DFT results

At the PBEsol+SOC level, the (100) surface of Ru2CoAl3 (P4/nmm) (4.1 Å film) shows a surface energy γ of 2.59 J m⁻². At the rev-vdW-DF2 level, the (0001) surface of NbRu3 (P6_3/mmc) (thickness t = 6.5 Å) (remark: doubtful: it includes the strain energy of another functional's geometry) shows a surface energy γ of 2.65 J m⁻².